According to TASK, a Si vacancy (V_Si) near the interface of SiO₂ with the polar basal faces of 4H-SiC (3.8 Å from the SiO₂/4H-SiC(0001̄) interface (C face, interface 2), on the SiC side, site bonded to 4 C) (remark: one site in one model; the defect moves or rebonds away from this site; the same calculation in HSE06 missed its lab check) has an effective correlation energy U (charge +1) of 0.87 eV, an effective correlation energy U (charge 0) of -0.75 eV and an effective correlation energy U (charge -1) of 0.93 eV.